First-principles data

## In-Ga-Zn oxide (amorphous, 10:1:1 metal atomic ratio), O atom (bonded to 4 In; 2.84 Å from the defect) at an O vacancy with one H 3.1 Å away (charge -1; as H on metal; the missing O was bonded to 4 In; the metals nearest to the vacant site are In at 1.7 Å, In at 1.9 Å, In at 2.2 Å, In at 3.1 Å and In at 3.7 Å)
LAK on r2SCAN geometries results
remark: such values missed their lab check; a learned potential made the glass; it may ionize in a larger cell; metals trap two of the electrons, and in HSE06 such forms are almost never as stable as charge +1
¹⁷O NMR quadrupolar coupling parameter C_Q: -1.26 MHz

## o-Hf0.5Zr0.5O2 (Pca2₁, polar), (011) thin film, in-plane biaxial strain -2%, one Hf16Zr16O64 quasirandom supercell, homogeneous ferroelectric switching along the Pbcm path in which O²⁻ penetrates the cation planes
r2SCAN+rVV10 results
remark: this method missed its lab check; real films switch at far lower fields
intrinsic coercive field from the maximum slope of the switching path, forward: 18.6 MV/cm
intrinsic coercive field from the maximum slope of the switching path, backward: 18.2 MV/cm

## aqueous-phase HCl attack that cleaves the Hf–O bond of the Hf-silicate model cluster Hf(OH)3-OSi(OH)3, 3 more waters included explicitly, 1 mol dm⁻³ etchant with its components already associated, metal first takes up the new ligand
B3LYP-D4/C-PCM results
remark: this method missed its lab check; the metal has fewer neighbors than in many solids, so may react far more easily than its film; the metal may hold too few waters; ωB97M-V's barriers on metals are below measured ones; forms with a further bridge, which can be much lower, were left out
Gibbs free energy increase at 25 °C between the two points that define the ωB97M-V barrier: 83.4 kJ/mol

## amorphous gallium-zinc oxide (1:5 Ga:Zn), O atom (bonded to 1 Ga and 2 Zn at 1.81 to 1.99 Å), no defects, quench #3
HSE06 on r2SCAN geometries results
remark: such values missed their lab check; a learned potential made the glass
¹⁷O NMR quadrupolar coupling parameter C_Q: -4.37 MHz

## transition state 2 of the aqueous-phase GaF2(H2O)-OGa(OH)2(H2O) + H3PO4 reaction (Ga–O scission, cluster model of Ga2O3), 3 further explicit waters, etchant at 1 mol/L, a path on which the metal first binds the new group; at this point: Ga-O breaks
B3LYP-D4/C-PCM results
interatomic distance r(Ga-O) for the bond to the departing group: 3.035 Å
imaginary frequency magnitude: 64 cm^-1

## single Ni adatom at a close-packed step of fcc Co(100)
transition-state theory on r2SCAN+rVV10 with RPBE's prefactor results
remark: this method missed its lab check on barriers
hopping rate per path for step descent at 25 °C: 0.32 s⁻¹
hopping rate per path for step descent at 100 °C: 130 s⁻¹
hopping rate per path for step descent at 250 °C: 120000 s⁻¹
hopping rate per path for step descent at 400 °C: 5.5e+06 s⁻¹

## reaction Ir(MeCp)(cod)* → Ir(cyclo[C(CH2)CHCHCHCH])(cod)* + H* on Ir(211) precovered with 7.7 NH per nm², 1.82 nm² cell, cod: 1,5-cyclooctadiene
r2SCAN+rVV10//rev-vdW-DF2 results
remark: the same calculation in rev-vdW-DF2 missed its lab check on clean surfaces' barriers
activation energy (Ea) relative to the adsorbed reactant state: 1.39 eV
apparent activation energy relative to the gas-phase reactant: 0.12 eV

## gaseous Sn(iPr)(NMe2), name: (dimethylamido)(isopropyl)tin
G0W0@ωB97X-D3(BJ)//ωB97X-D3(BJ) results
remark: not checked against measurements
ionisation energy of occupied level 2, counted from the highest, degenerate levels grouped: 8.4 eV
ionisation energy of occupied level 3, counted from the highest, degenerate levels grouped: 10.2 eV
ionisation energy of occupied level 4, counted from the highest, degenerate levels grouped: 11.9 eV
ionisation energy of occupied level 5, counted from the highest, degenerate levels grouped: 12.0 eV
ionisation energy of occupied level 6, counted from the highest, degenerate levels grouped: 12.9 eV
ionisation energy of occupied level 7, counted from the highest, degenerate levels grouped: 13.2 eV

## As vacancy near the interface of pseudomorphic In0.5Al0.5As on In0.5Ga0.5As(001), 0.7 Å into the In0.5Ga0.5As from interface 1, at a site bonded to 1 Al + 1 Ga + 2 In
HSE06 results
remark: one site in one model; this method missed its lab check
isotropic hyperfine coupling constant A_iso of the 27Al nucleus with the most spin density, charge state -2: 254.3 MHz

## fluorine ingress at the (100) face of copper, the most weakly bound atom of an adsorbed layer of 5.1 F atoms/nm² (3 per cell), with the others left on the surface, from its most stable site on the surface to that 2.15 to 4.3 Å deep
rev-vdW-DF2 + harmonic transition-state theory results
remark: not checked against measurements; a lower route may have been missed; the saddle leads to a state with another adatom moved
log10 k (k in s⁻¹) at 200 °C: -20.9
log10 k (k in s⁻¹) at 300 °C: -15.2
log10 k (k in s⁻¹) at 400 °C: -11.1

## substitutional K on the Ta site in amorphous Ta75Si25, sample mean, one value per site
RPBE on r2SCAN geometries results
remark: not checked against measurements; a learned potential made the glass
substitutional defect formation energy (bulk K and bulk Ta reservoirs): 6.13 eV

## corundum (Al2O3), Y-C pair (Y_Al–C_O), charge -1, spin 1/2, about C1 symmetry, nucleus: Y with 5 O at 2.07 to 2.29 Å and 1 C at 2.20 Å, part of the defect, 2.2 Å from the atom with the most spin
r2SCAN on HSE06 geometries results
net unpaired spin inside the atomic Voronoi polyhedron: 0.070 electrons

## cubic GaAs, N-Ga pair (N_As–Ga_As), charge -1, spin 1/2, about C1 symmetry, nucleus: As with 4 Ga at 2.44 to 2.59 Å, 3.81 Å from the atom with the most spin
HSE06 results
⁷⁵As nuclear quadrupole coupling constant: -13.2 MHz
EFG asymmetry parameter η: 0.81
net unpaired spin inside the atomic Voronoi polyhedron: 0.042 electrons
s-orbital spin population in the atom's PAW sphere: 0.003 electrons
local p-channel spin population (PAW-sphere projection): 0.022 electrons
atomic d spin population ρd (PAW sphere): 0.001 electrons

## H–Si(100)(2×1) with one Si–H bond per dimer atom, band of the antisymmetric N-C stretch of CH2 bonded to C and N (mixed with the rock of CH3 bonded to C; rock of CH2 bonded to C and N; 6 modes per cell) at the reacting site after the step Si-H* + Hf(NEt2)4 → Si-Hf(NEt2)3* + HNEt2, 1.2 nm² surface cell
PBEsol results
remark: the product may have lower forms
⟨d⟩ of the stretching bonds: 1.449 Å

## α-quartz SiO2(10-10) with 7.6 vicinal ≡Si-OH per nm², surface O atom (bonded to Si, and to O of the adsorbate; 2.2 Å below the adsorbate-free surface's top heavy atom) beside adsorbed atomic O, areal coverage of 0.76 per square nanometer
r2SCAN on r2SCAN+rVV10 geometries results
remark: at best metastable, as a reacted form is lower; a bond of the surface opens; less sure, as electrons probably drifted into a level that the hole pulls down
Bader charge of O with the core hole (hole charge included): -0.46 e

## bare wurtzite ZnO(10-10), ordered monolayer of the carboxylic acid C7H5F9O2 (R-COOH → RCOO* + H*, R = 1H,1H,2H,2H-perfluorohexyl, H* on a surface anion), 1.99 molecules per nm², 1 per cell
rev-vdW-DF2 results
number of gauche defects in the tails: 0 per cell
average number of bonds to the surface: 2 per molecule
average O–Zn bond length (molecule–surface): 2.01 Å

## rutile-structured GeO2 (110) surface without adsorbates, etch step CH3F(g) → CH3 (on 1 O) + F (on 1 Ge) (CH3F breaking its C-F bond), cell area 1.07 nm²
transition-state theory on RPBE//r2SCAN+rVV10 results
remark: not checked against measurements; sensitive to the slab's thickness
log10 of the reaction rate per free site in s⁻¹ from the gas phase at 1 Torr and 25 °C: -23.9
log10 of the reaction rate per free site in s⁻¹ from the gas phase at 1 Torr and 250 °C: -12.7
log10 of the reaction rate per free site in s⁻¹ from the gas phase at 1 Torr and 600 °C: -6.5

## Mo (Im-3m), germanium atoms randomly occupying molybdenum lattice sites, 12.0 for every 100 atomic sites of the perfect crystal
LDA on PBEsol geometries results
DOS at EF: 0.60 states/(eV atom)

## Ga2O3 with an amorphous structure, Ga atom (with a share of the trapped electrons; neighbours O at 1.92, 1.97 and 2.11 Å; nearest metal Ga at 2.85 Å; 3.16 Å from the defect) at interstitial H (charge -1; as a hydroxyl; nearest metals Ga at 2.5 Å, Ga at 2.5 Å, Ga at 2.7 Å, Ga at 3.2 Å and Ga at 3.2 Å)
r2SCAN ΔSCF results
remark: not checked against measurements; a learned potential made the glass; metals trap two of the electrons; without the cell's charged background, about 0.2 eV higher per unit of positive charge
core-electron binding energy shift ΔCEBE of Ga 2p from the Ga mean in the defect-free film: -1.08 eV

## a single Co adatom on Ru(0001) with Bi in a quarter of its top layer
PBEsol results
remark: the same calculation in r2SCAN+rVV10 missed its lab check on metal adatoms; the adatom is metastable, as it's lower once it enters or rearranges the surface; the clean slab's structure differs between functionals; the added element's arrangement is assumed
E_ads (vs. isolated atom, negative = bound): -4.427 eV

## amorphous In-Ga-Zn oxide (In:Ga:Zn = 1:1:2), O atom (bonded to 3 In and 1 Zn; 3.19 Å from the defect) at an O vacancy with one H 2.2 Å away (charge -1; as H on metal; the missing O was bonded to 2 Ga and 1 Zn; the metals nearest to the vacant site are Ga at 1.6 Å, Zn at 1.7 Å, Ga at 2.7 Å, Zn at 3.1 Å and Zn at 3.2 Å)
HSE06 on r2SCAN geometries results
remark: such values missed their lab check; a learned potential made the glass; metals trap two of the electrons, and in HSE06 such forms are almost never as stable as charge +1; includes a lasting rearrangement of the glass
¹⁷O NMR quadrupolar coupling parameter C_Q: 2.05 MHz

## Ga-Y codoped zincblende AlN with 8.33% and 8.33% of the cations replaced, respectively, cell and ions relaxed to zero stress, single Al40Ga4Y4N48 SQS cell
HSE06 on r2SCAN+rVV10 geometries results
remark: not checked against measurements
E − Ewz: 56.5 meV per formula unit

## HfZrO4 (Pc), W-Al pair (W_Hf–Al_Zr), polar orthorhombic phase, Hf and Zr in alternate (001) planes, charge -2, spin 3/2, about C1 symmetry, nucleus: Zr with 7 O at 2.02 to 2.41 Å, 3.06 Å from the atom with the most spin
DD-PBE0 on HSE06 geometries results
remark: hardly checked against measurements for such a metal; the isotropic part is numerically unsure by about 3 MHz; the isotropic part lacks core polarization
⁹¹Zr Fermi contact term A_iso: 5.26 MHz

## 4H-SiC (P6_3mc), Si-Sc pair (Si_C–Sc_Si), 4H polytype, charge +1, on the Si site with 4 C at 1.88 to 1.89 Å and the C site with 4 Si at 1.88 to 1.90 Å, atom: Sc with 3 C at 2.13 to 2.17 Å and 1 Si at 2.58 Å, part of the defect
PBEsol ΔSCF on r2SCAN geometries results
remark: such values missed their lab check, which had only other elements
Sc 2p XPS chemical shift vs. Sc on the Si site (q = -1): 1.48 eV

## monoclinic HfO2, substitutional Pb on the Hf site, charge -1, spin 1/2, about C1 symmetry, nucleus: O with 3 Hf at 2.08 to 2.21 Å and 1 Pb at 2.40 Å, 2.4 Å from the atom with the most spin
DD-PBE0 on HSE06 geometries results
remark: this charge is never the stable one
isotropic ¹⁷O hyperfine constant A_iso: -42.3 MHz
anisotropic ¹⁷O hyperfine coupling constant b (A∥ = a + 2b): -8.59 MHz
¹⁷O quadrupole coupling constant: -1.22 MHz
net unpaired spin inside the atomic Voronoi polyhedron: 0.060 electrons

## bixbyite In2O3, substitutional N on the O site, μ_tot(q = +1) = 0 μB, μ_tot(q = 0) = 1 μB
HISS results
remark: one charge is never the lowest (negative U); a lower electronic state was found; one vibration describes it poorly; from an extrapolated curve; such values missed their lab check
Huang–Rhys factor in charge state 0, starting from the geometry of charge state +1: 110

## an adlayer of HfCp on Si-terminated HfSi(210) (axes b < c < a), 2.14 nm² cell
r2SCAN+rVV10//rev-vdW-DF2 results
remark: not checked against measurements
average formation energy per adsorbate with respect to solid Hf, CH4 gas and H2 gas, 0.5 adsorbates/nm²: 5.00 eV
average formation energy per adsorbate with respect to solid Hf, CH4 gas and H2 gas, 3.3 adsorbates/nm²: 4.83 eV
average formation energy per adsorbate with respect to solid Hf, CH4 gas and H2 gas, 3.7 adsorbates/nm²: 4.82 eV
average formation energy per adsorbate with respect to solid Hf, CH4 gas and H2 gas, 4.2 adsorbates/nm²: 5.03 eV
average formation energy per adsorbate with respect to solid Hf, CH4 gas and H2 gas, 4.7 adsorbates/nm²: 5.22 eV

## bare (111) face of Cu2O, C atom (in C2H5; bonded to 3 H and C) of reacted ZnEt2 (split into C2H5Zn (on Cu and O) and C2H5O (with O from the slab, with no bond to the surface)), areal coverage of 0.81 per square nanometer
PBEsol ΔSCF on r2SCAN+rVV10 geometries results
remark: its lab check passed, but had no case like this; another termination may be more stable; the surface is metastable, as it has a lower form; includes a rearrangement of the slab; other products may be lower
C 1s BE (vs. E_vac of the adsorbate-free surface, one-point calibration to experiment): 290.38 eV

## amorphous gallium-zinc oxide (5:1 Ga:Zn), Ga atom (bonded to 4 O; 3.45 Å from the defect) at an O vacancy holding two H (charge 0; as two H on metals; the missing O was bonded to 3 Ga; nearest metals Ga at 1.7 Å, Ga at 1.9 Å, Ga at 2.1 Å, Zn at 2.9 Å and Ga at 3.0 Å)
r2SCAN results
remark: such values missed their lab check; a learned potential made the glass
gallium-71 quadrupolar coupling C_Q: 19.3 MHz
EFG asymmetry parameter η: 0.27

## zinc-blende ZnSe, H-Cl pair (H_i–Cl_Se), charge 0, C2v symmetry, atom: the defect's Cl, with 4 Zn and 1 H as neighbours
r2SCAN results
largest eigenvalue of the on-site force-constant matrix (all other atoms held fixed): 6.55 eV/Å²
intermediate principal value of the onsite force-constant tensor Φii (all other atoms clamped): 4.93 eV/Å²
smallest eigenvalue of the on-site force-constant matrix with all other atoms held fixed: 1.11 eV/Å²

## outward diffusion of N at the Ni/Si-terminated NiSi(010) surface, axes b < a < c, 1.7 N atoms/nm², from its most stable site up to 2.15 Å deep to that on the surface
BEEF-vdW + harmonic transition-state theory on rescaled rev-vdW-DF2 geometries and vibrations results
remark: not checked against measurements; a host atom moved far off its site; metastable, as a structure with a displaced host atom lies lower; a whole plane shifted sideways, so it may depend on the slab's size
log10 k (k in s⁻¹) at 200 °C: 12.1
log10 k (k in s⁻¹) at 300 °C: 12.3
log10 k (k in s⁻¹) at 400 °C: 12.4

## single Ta adatom on the Fe(100) surface
RPBE results
remark: the same calculation in r2SCAN+rVV10 missed its lab check on metal adatoms
E_ads (vs. isolated atom, negative = bound): -6.318 eV